Q: What does r²SCAN give for K6MnTe4 (space group P6_3mc)?
A: The E_f is -1.2 eV/atom.